Computed values

| formula | symmetry | case | theory | unpaired electron count at charge +2 | unpaired electron count at charge +1 | unpaired electron count at charge 0 | unpaired electron count at charge -2 |
|---|---|---|---|---|---|---|---|
| NaLuS2 | R-3m | sulfur self-interstitial | r²SCAN with HSE06 band edges | 0.00 | 1 | 0.00 | 0.00 |